PBE predicts that V₈NbTaHf₂ (R3m) has a volume of 16 Å³ per atom.
PBE predicts that zincblende aluminum arsenide (F-43m) has a formation energy of -0.5 eV per atom. Measurements on it find a formation enthalpy of -27.8 kcal/mol, or -0.603 eV/atom (298 K).
LDA predicts that a (100)-oriented surface of NiCoRuSi₆ (Imm2) (7.6 Å thick film) (remark: doubtful: it includes the strain energy of another functional's geometry) has a surface energy of 1.9 J/m².
PBEsol gives AlCu (R-3m) a density of states within about 0.4 eV of the Fermi level of 0.335 states/eV per atom.